Computed values

Crystal  Theory  Remark  log10 of the forward rate constant in s⁻¹ at 200 °C, per site at unit coverages  log10 of the forward rate constant in s⁻¹ at 300 °C, per site at unit coverages  log10 of the forward rate constant in s⁻¹ at 400 °C, per site at unit coverages  Base-10 logarithm of the per-site reverse rate constant in s⁻¹ at 300 °C and unit coverages
the reaction Ru(C2H5)Cp(CO)2* + H* → Ru(C2H5)(CO)2* + CpH* on Ru(10-15)  harmonic transition-state theory on optB88-vdW//rev-vdW-DF2  the same calculation in rev-vdW-DF2 missed its lab check on barriers; only an estimate, as no saddle converged  -3.4  -0.3  1.8  -13.2
reaction Mo((CH3)3CN)2Cl2* + Al(CH3)2* → Mo((CH3)3CN)2Cl* + Al(CH3)2Cl* on Mo(110)  harmonic transition-state theory on r2SCAN+rVV10//rev-vdW-DF2  the same calculation in rev-vdW-DF2 missed its lab check on barriers; a lower path, on which other bonds change too, may exist; the barrier may be far too high, as the path may not begin at the reactant's lowest pose; further bonds break past the saddle  5.4  6.6  7.5  9.1